At the r2SCAN meta-GGA level, the Mn2CuAs2O8 (001) surface [P-1] (t_film = 18.5 Å) shows a maximum spin magnetic moment on a single atom of 4.310 μ_B.
According to HISS, a sheet of Mo2SSe2Te [Cm] (4 layers) (remark: doubtful) has a valence band maximum below the vacuum level of 5.2 eV.
According to SCAN+rVV10, Cu4Zn5 [I4/mmm] (remark: doubtful: it includes the strain energy of another functional's geometry) has a formation enthalpy of -0.1 eV per atom.
At the DFT (PBEsol) level, YScCr2O8 [I-4m2] shows an incompressibility of 144 GPa.
According to HSE06 hybrid DFT, the Y2AuCuSi2 (11-20) surface [P-6m2] (t_film = 6.3 Å) (remark: doubtful: this k-mesh is coarse for a metal) has an electron work function of 4.3 eV.
At the DFT (PBEsol) level, the Au5Ag4 (100) surface [I4/mmm] (t_film = 13.0 Å) shows a surface energy per unit area of 1.3 J/m2.
According to r2SCAN meta-GGA, a neutral vacant N site (site 1 of 7) in YSc5AlN7 [Cm] (28-atom supercell, elemental reference states) has a ΔEf of 4.1 eV.
At the HSE12 level, the ordered MgIn0.75Ga0.25 (110) surface [P4/mmm] (t_film = 4.5 Å) (remark: doubtful: it includes the strain energy of another functional's geometry) shows a surface energy per unit area of 0.7 J/m2.
According to DFT (PBEsol), Se on the Hg site in cubic HgTe [F-43m] (on 1 of 16 sublattice sites) has a substitution energy of 1.5 eV.
According to r2SCAN meta-GGA, Se on the N site (site 2 of 2) in hexagonal Ta2N [P-31m] (on 1 of 9 sublattice sites) has a substitution energy of 5.5 eV.
According to r²SCAN+SOC, a neutral Ca antisite on the In site (10-fold site) in CaCu4In8 [C2/m] (26 atoms/cell) has a D(E) averaged from about 0.4 eV below to about 0.4 eV above EF of 0.307 states/eV per atom.
At the HSEsol level, the BaIn2Ga (010) surface [Amm2] (t_film = 5.0 Å) shows a computed band-gap energy of 0.0 eV.
At the BEEF-vdW level, the LaFeSi2 (100) surface [Cmcm] (t_film = 6.2 Å) shows a D(E) averaged from about 0.2 eV below to about 0.2 eV above EF of 0.614 states/eV per atom, a spin polarization near EF of -8.97 % and a maximum spin magnetic moment on a single atom of 2.085 μ_B.
At the r2SCAN meta-GGA level, the (100) surface of Sn5As4P [I4/mmm] (8.0 Å film) shows a surface energy per unit area of 0.5 J/m2.
According to DFT (PBEsol), Zn2Cr3O8 [C2/m] has a computed band-gap energy of 0.0 eV.
At the MS0 level, neutral H at an interstitial site in ScHf3N2 [P-3m1] (36 atoms/cell) shows a D(E) averaged from about 0.4 eV below to about 0.4 eV above EF of 0.641 states/eV per atom.
According to rev-vdW-DF2, a nanosheet of PtS2 [Pbca] (1 monolayer) has a cleavage energy Ecl of 0.4 J/m2.
At the PBEsol+D3(BJ) level, the Al2BP2As (11-20) surface [P3m1] (t_film = 7.4 Å) (remark: doubtful: it includes the strain energy of another functional's geometry) shows a surface energy per unit area of 1.2 J/m2.
According to r2SCAN meta-GGA, Fe3Pt2Ni5 [P4/mmm] has a V/N of 12 Å^3/atom.
At the WC level, Cu substituting for Zn in ZnIn3AsTe4 [P1] (1 in 4) (remark: doubtful: it includes the strain energy of another functional's geometry) shows a substitution energy of 1.1 eV.
According to HSE06@PBE, the (010) surface plane of scotlandite (PbSO3) (t_film = 8.0 Å) has a computed band-gap energy of 3.6 eV.
At the PET-OMat-S (machine-learned potential) level, a neutral Tb vacancy in TbNi4Au [F-43m] (24-atom cell, from the pure elements) shows a ΔEf of 4.9 eV.
At the HSE06 hybrid DFT level, the Mg8PdAu2 (001) surface [Immm] (t_film = 12.5 Å) shows an electron work function of 3.8 eV.
According to BLYP+U, a neutral vacant U site in Ba2UNiO6 [Fm-3m] (40 atoms/cell) (remark: doubtful: the moment doesn't fit the electron count, so bands are partly filled on this k-mesh) has a total spin magnetic moment of the cell of 6.302 μ_B and a maximum spin magnetic moment on a single atom of 1.742 μ_B.